Calculated properties

Q: What does r2SCAN+rVV10 give for Mn2RbHTe2 (space group P4/mmm, no. 123)?
A: The net moment is 0.0 μB/atom.

Q: What does r2SCAN+U give for MnNaB2O5 (space group P1, no. 1)?
A: The largest atomic moment is 3.27 μB, the magnetisation is 0.49 T and the lead of parallel spins over the best other order is 1 meV per magnetic atom.